DFT results

Task: estimate the GGA-PBEsol result for YSc$_{2}$In$_{2}$N$_{5}$ [R$\bar{3}$m, rhombohedral] (-2% uniaxial strain along [1-100]) (remark: doubtful).
Answer: average electron effective mass 0.54 m₀

Task: estimate the LDA result for Sb4Se3Te3 [Pmn21] (remark: doubtful: the gap is so narrow that the bands may be inverted).
Answer: average electron effective mass 0.16 m₀